First-principles data

Calculations on the (111) surface of TlAgHgSe3 (Cm) with r2SCAN+rVV10 yield a surface energy σ of 0.38 J/m2.

With r²SCAN, we obtain for NiTaO4(301) surface (No. 109) (remark: may be polar) a surface energy σ of 1.14 J/m2.

Calculations on Sr3Al2O6(011) surface (No. 4) with r²SCAN yield a surface energy σ of 0.94 J/m2.

With r²SCAN, we obtain for the (001) surface of LuRu2P2 (I4/mmm) a surface energy σ of 1.30 J/m2.

Calculations on the (201) surface of HgIn4Te3 (C2/m) with r2SCAN+rVV10 yield a surface energy σ of 0.35 J/m2.

Calculations on Cu2MnTe3(501) surface (No. 44) with r²SCAN yield a surface energy σ of 0.23 J/m2.

Calculations on the (111) surface of Ca2Pd2Bi (Fdd2) with r²SCAN yield a surface energy σ of 0.75 J/m2.

With r2SCAN+U, we obtain for BiMnGaO5(100) surface (No. 55) a surface energy σ of 0.91 J/m2.

Calculations on ordered MgGeSb0.5P1.5(40-1) surface (No. 5) with r²SCAN yield a surface energy σ of 0.71 J/m2.

Calculations on Zn(IO3)2·H2O(001) surface (No. 14) with r²SCAN (remark: perhaps lowered by a distortion) yield a surface energy σ of 0.35 J/m2.

Calculations on elpasolite K2NaInF6(210) surface with r²SCAN yield a surface energy σ of 0.48 J/m2.

Calculations on CaZrGeO5(110) surface (No. 2) with r²SCAN yield a surface energy σ of 0.87 J/m2.

Calculations on Hf3C2O(001) surface (No. 12) with r²SCAN yield a surface energy σ of 2.02 J/m2.

With r²SCAN, we obtain for Sc4RhIn(100) surface (No. 216) a surface energy σ of 1.43 J/m2.

With r²SCAN, we obtain for ZrPdSb(210) surface (No. 62) a surface energy σ of 1.02 J/m2.

With r²SCAN, we obtain for the (11-20) surface of Hf9Mo4Co (P63/mmc) (no spin) a surface energy σ of 2.32 J/m2.

Calculations on MnFe3(210) surface (No. 223) with r²SCAN yield a surface energy σ of 2.44 J/m2.

Calculations on Zr6Ru7Al16(210) surface (No. 225) with r²SCAN yield a surface energy σ of 2.08 J/m2.

Calculations on Na3Cd2In9(112) surface (No. 71) with r2SCAN+rVV10 (remark: perhaps lowered by a distortion) yield a surface energy σ of 0.67 J/m2.

Calculations on Zr2Al3(111) surface (No. 43) with r²SCAN yield a surface energy σ of 1.94 J/m2.

Calculations on InPF6(14-50) surface (No. 148) with r2SCAN+rVV10 yield a surface energy σ of 0.20 J/m2.

With r2SCAN+rVV10, we obtain for Sr2PCl(0001) surface (No. 166) a surface energy σ of 0.48 J/m2.

Calculations on the (012) surface of CaMnO3 (Pnma) with r2SCAN+U yield a surface energy σ of 1.62 J/m2.

With r2SCAN+rVV10, we obtain for the (121) surface of V5GaC2 (Immm) a surface energy σ of 2.96 J/m2.

Calculations on the (001) surface of Ca3Ag6In5 (Immm) with r²SCAN yield a surface energy σ of 0.79 J/m2.

Calculations on As2S5(111) surface (No. 14) with r2SCAN+rVV10 yield a surface energy σ of 0.15 J/m2.

Calculations on the (0001) surface of rhombohedral Bi2Se3 (R-3m) with r2SCAN+D4 yield a surface energy σ of 0.13 J/m2.

Calculations on Sr3Ge2N2(101) surface (No. 11) with r²SCAN yield a surface energy σ of 0.86 J/m2.

Calculations on Zr5CuBi3(0001) surface (No. 193) with r²SCAN yield a surface energy σ of 1.29 J/m2.

With r²SCAN, we obtain for the (210) surface of Hf3Zr2Si4 (P41212) a surface energy σ of 2.17 J/m2.

With r²SCAN, we obtain for Sc2Co3Ga5(110) surface (No. 72) a surface energy σ of 1.52 J/m2.

Calculations on ScHfSn(11-20) surface (No. 194) with GGA-PBEsol yield a surface energy σ of 1.33 J/m2.